{"formula": "bare (0001)-oriented cobalt surface", "case": "surface Co atom (bonded to 9 Co, and to Ga of the adsorbate; level with the adsorbate-free surface's top heavy atom; one of 3 alike) beside the adsorbed product of the step GaMe3 → GaMe2* + Me*, coverage 1.19 per nm²", "xc": "r2SCAN ΔSCF on r2SCAN+rVV10 geometries", "remark": "its lab check passed, but had no case like this; its calibration, in a metal, may not carry over; the product may have lower forms; about the mean of a spin-split line", "Co 2p3/2 BE (vs. EF, one-point calibration to experiment) [eV]": 778.37}